Simulation summary

1. Sc4CuAl12 (space group Im-3m): r²SCAN L* (CIELAB colour) 83, a* value -2, CIELAB yellow-blue coordinate b* 4, CIELAB chroma C* 5
2. Sc₆In₂ON (space group #225): r²SCAN Re ε_r at 633 nm wavelength 0.96, optical dielectric constant (imaginary part, 633 nm) 16